DFT results

crystal  symmetry  method  remark  magnetic moment per atom [μB per atom]
HfNbO₄  No. 109  DFT (r2SCAN)  -  0.00
MoSeS (molybdenum sulfoselenide)  No. 164  HSE06+D3  -  0.00
Cs₃Au₄  No. 71  DFT (r2SCAN)  -  0.00
GaAs (gallium monoarsenide)  -  hybrid DFT (HSE06)  -  0.00
Bi₆TaO₁₂  No. 148  DFT (r2SCAN)  -  0.00
L21 CuAuZn₂  -  DFT (r2SCAN)  -  0.00
Co3Pt7  C2/m  DFT (r2SCAN)  -  0.88
SrSn3  R-3m  DFT (r2SCAN)  -  0.00
alpha-niobium(IV) oxide  -  DFT (r2SCAN)  -  0.00
Zr₃Te₂S₄  No. 156  rev-vdW-DF2  -  0.00
TiNb₃S₆  No. 182  DFT (r2SCAN)  the magnetic order is undecided  0.10
Y₅BiTe₄  No. 71  r2SCAN+rVV10  -  0.00
Ag₃Cd  No. 139  DFT (r2SCAN)  -  0.00
Zr₂CuGe₄  No. 63  r2SCAN+rVV10  -  0.00
Mg₃₀MnVO₃₂  No. 123  r2SCAN+U  the magnetic order is undecided  0.03
Y₄Ga₂O  No. 11  DFT (PBEsol)  -  0.00
Mg₄Pt₂Cd  No. 166  DFT (r2SCAN)  -  0.00
Ti₄S  No. 13  DFT (r2SCAN)  -  0.00
Cs₂CoO₃  No. 64  r2SCAN+U  -  0.00
CaRhGe  No. 129  DFT (r2SCAN)  -  0.00
Ba₂Ca₂Sb₂O  No. 139  hybrid DFT (HSE06)  -  0.00
La₃CuGeSe₇  No. 173  r2SCAN+rVV10  -  0.00
Sc₄ZrN₄  No. 87  DFT (PBEsol)  -  0.00
MgCuIn2  Cmcm  r2SCAN+rVV10  -  0.00